First-principles data

According to r2SCAN meta-GGA, the (111) surface of antifluorite Mg2Ge [Fm-3m] (ending in Mg over Ge) has a γ$_{surf}$ of 0.7 J m⁻².

At the r2SCAN+rVV10 level, the C$_{2}$H$_{6}$CdO$_{6}$ (010) surface [P2$_{1}$/c] (top layer HO, then O) shows a γ$_{surf}$ of 0.4 J m⁻².

According to r2SCAN meta-GGA, the ZnRhF$_{5}$ (001) surface [C2/c] (top layer half a layer of Rh, then F) has a γ$_{surf}$ of 0.4 J m⁻².

At the r2SCAN meta-GGA level, the Ca$_{3}$Au$_{3}$In (100) surface [Pnma] (top layer Au, then In) shows a γ$_{surf}$ of 0.9 J m⁻².

According to r2SCAN+rVV10, the C$_{2}$H$_{10}$CdCl$_{4}$N$_{2}$ (010) surface [P2$_{1}$/c] (top layer HCl, then H) has a γ$_{surf}$ of 0.3 J m⁻².

At the r2SCAN meta-GGA level, the SrMn$_{2}$As$_{2}$ (101) surface [I4/mmm] (top layer As, then Mn) shows a γ$_{surf}$ of 0.9 J m⁻².

According to r2SCAN+rVV10, the InSiS$_{3}$ (0001) surface [P$\bar{3}$1m] (top layer 3 S, then Si) has a γ$_{surf}$ of 0.1 J m⁻².

At the r2SCAN meta-GGA level, the Y$_{9}$In$_{3}$N$_{2}$ (0001) surface [P$\bar{3}$m1] (top layer Y$_{3}$In, then N, Y$_{3}$In and N) shows a γ$_{surf}$ of 1.0 J m⁻².

According to r2SCAN meta-GGA, the Cu$_{2}$BeSiS$_{4}$ (102) surface [I$\bar{4}$2m] (top layer Cu$_{2}$BeSiS$_{4}$, then Cu$_{2}$BeSiS$_{4}$) has a γ$_{surf}$ of 0.6 J m⁻².

At the r2SCAN meta-GGA level, the B2 ScPt (110) surface [Pm$\bar{3}$m] (top layer ScPt, then ScPt) shows a γ$_{surf}$ of 1.3 J m⁻².

At the r2SCAN meta-GGA level, the Hf$_{3}$Al$_{4}$C$_{6}$ (0001) surface [R$\bar{3}$m] (top layer Al, then C) shows a γ$_{surf}$ of 1.2 J m⁻².

According to r2SCAN meta-GGA, the MgSiTeO$_{6}$ (10$\bar{1}$2) surface [P$\bar{3}$1c] (top layer 2 O, then O) has a γ$_{surf}$ of 1.2 J m⁻².

At the r2SCAN meta-GGA level, the (102) surface of Cd2OSe [I-42d] (ending in Cd over Cd2O2Se2) shows a γ$_{surf}$ of 0.5 J m⁻².

According to r2SCAN meta-GGA, the (0001) surface of Yb2Sn [P63/mmc] (ending in half a plane of Yb over YbSn) has a γ$_{surf}$ of 0.9 J m⁻².

According to r2SCAN meta-GGA, the Ca$_{3}$MgIn (110) surface [Cmcm] (top layer Ca, then Mg, Ca and In) has a γ$_{surf}$ of 0.7 J m⁻².

At the r2SCAN meta-GGA level, the Ge-III (101) surface (top layer Ge, then 2 Ge) shows a γ$_{surf}$ of 0.8 J m⁻². In experiments on Ge (Fd-3m), the surface energy is 1.06 J/m² ({111} implied).

At the r2SCAN meta-GGA level, the Co$_{2}$Al$_{2}$Si (10$\bar{1}$0) surface [P$\bar{3}$m1] (top layer half a layer of Si, then CoAl) shows a γ$_{surf}$ of 2.2 J m⁻².

At the r2SCAN+U level, the (10-10) surface of ZnNiPdF6 [P-31c] (ending in ZnF2 (out of ZnNiF4) over NiF2 (out of ZnNiF4) and Pd2F4) shows a γ$_{surf}$ of 1.0 J m⁻².

According to r2SCAN meta-GGA, the (110) surface of Cu3PSe2S2 [Pmn21] (ending in Cu over Se) has a γ$_{surf}$ of 0.2 J m⁻².

At the r2SCAN meta-GGA level, the Li$_{2}$AuSn$_{2}$ (103) surface [I4$_{1}$/amd] (top layer Li, then Li and AuSn$_{2}$) shows a γ$_{surf}$ of 0.7 J m⁻².

At the r2SCAN meta-GGA level, the Na$_{4}$OI$_{2}$ (001) surface [I4/mmm] (top layer I, then Na) shows a γ$_{surf}$ of 0.1 J m⁻².

According to r2SCAN meta-GGA, the VRhZn (001) surface [P4/nmm] (top layer Zn, then Rh) has a γ$_{surf}$ of 1.1 J m⁻².

At the r2SCAN meta-GGA level, the RuGa$_{2}$ (010) surface [Fddd] (top layer Ga, then Ru) shows a γ$_{surf}$ of 2.0 J m⁻².

According to r2SCAN meta-GGA, the Ba$_{2}$Zr$_{6}$O$_{13}$ (010) surface [C2/m] (top layer Ba$_{2}$Zr$_{6}$O$_{13}$, then Ba$_{2}$Zr$_{6}$O$_{13}$) has a γ$_{surf}$ of 1.0 J m⁻².

At the r2SCAN+rVV10 level, the (102) surface of MgHg2CdS4 [I-42m] (ending in MgHg2CdS4 over MgHg2CdS4) shows a γ$_{surf}$ of 0.5 J m⁻².

According to r2SCAN+rVV10, the BiSb$_{2}$Te$_{4}$ (10$\bar{1}$1) surface [R$\bar{3}$m] (top layer Te, then Sb, Te and Bi) has a γ$_{surf}$ of 0.4 J m⁻².

At the r2SCAN meta-GGA level, the Nb$_{6}$O (010) surface [C2/m] (top layer half a layer of Nb$_{2}$O, then 2 Nb) shows a γ$_{surf}$ of 2.6 J m⁻².

According to r2SCAN meta-GGA, the MgPt$_{5}$P (100) surface [P4/mmm] (top layer half a layer of MgPt$_{2}$, then Pt$_{3}$P) has a γ$_{surf}$ of 2.1 J m⁻².

At the r2SCAN meta-GGA level, the Heusler ScNi$_{2}$Ga (100) surface (top layer half a layer of Ni, then ScGa) shows a γ$_{surf}$ of 2.0 J m⁻².

At the r2SCAN meta-GGA level, the beta-Mg$_{2}$P$_{2}$O$_{7}$ (110) surface (top layer 2 O, then Mg) shows a γ$_{surf}$ of 0.6 J m⁻².

At the r2SCAN meta-GGA level, the Zn$_{3}$Al$_{5}$ (001) surface [P4/mmm] (top layer half a layer of Zn, then Zn and Al) shows a γ$_{surf}$ of 1.0 J m⁻².

At the r2SCAN meta-GGA level, the K$_{4}$Nb$_{2}$Si$_{8}$O$_{23}$ (110) surface [P$\bar{1}$] (top layer O, then K, KO, Si and O) shows a γ$_{surf}$ of 0.7 J m⁻².